{"formula": "Au3Cu3Sn2", "sg": "No. 38", "xc": "GGA-PBE", "remark": "doubtful: it includes the strain energy of another functional's geometry", "ΔEf [eV/atom]": 0.04}
{"formula": "Sn6As3I2Cl", "sg": "No. 12", "xc": "GGA-PBE", "d_min(As–first shell) [Å]": 2.911, "maximum first-shell As–neighbour separation r_max [Å]": 2.966}
{"formula": "Pt2SSeTe2", "sg": "No. 6", "case": "(001) in-plane biaxial strain of -2%", "xc": "rev-vdW-DF2", "unit-cell parameter a [Å]": 4.881, "b lattice parameter [Å]": 3.824, "cell length c [Å]": 6.857, "mass density [g/cc]": 9.815, "mean nearest-neighbor separation [Å]": 2.565, "d_min(S–first shell) [Å]": 2.495}
{"formula": "CoCuSi2", "sg": "No. 31", "xc": "r²SCAN", "remark": "doubtful: it includes the strain energy of another functional's geometry", "ΔEf [eV/atom]": -0.12}
{"formula": "ordered Sc0.5In0.5N", "sg": "No. 123", "xc": "GGA-PBE", "remark": "without LO-TO splitting", "ω_max(Γ) [1/cm]": 492}
{"formula": "Pb3ZrTi2O9", "sg": "No. 25", "case": "(001) in-plane biaxial strain of +1.6%", "xc": "optB88-vdW", "computed min. direct gap [eV]": 2.306}
{"formula": "PbGe3", "sg": "No. 156", "case": "with the lattice vectors of SnGe3", "xc": "DFT-LDA", "electronic density of states near the Fermi level (within about 0.2 eV) [states/eV per atom]": 0.161}
{"formula": "Zn4Se3O", "sg": "No. 8", "xc": "vdW-DF2", "mean atomic volume [Å3/atom]": 22.7}